Calculated properties

Formula; Case; Functional; Remark; Lower limit of log10 of the uptake rate on Ru(0001) over that on HfO2 (150 °C); Upper limit of log10 of the uptake rate on Ru(0001) over that on HfO2 (150 °C)
clean Ru(0001) compared with amorphous HfO2 with an OH density of 6.7 nm⁻²; "initial uptake of HfCl4 after the inhibitor trimethoxy(propyl)silane (100 Pa; a full layer wherever it stays), precursor pressure at the surface 10 Pa"; transition-state theory on r2SCAN+rVV10 (no better than guessing on published processes); "this method missed its lab check on sticking probabilities; first steps on ideal surfaces, not a film's selectivity; one patch of a glass that a learned potential made; the limits are for a further step that takes 1 s or no time; this approach missed its lab check on selectivity; uptake on Ru(0001) is rough"; -0.8; 2.6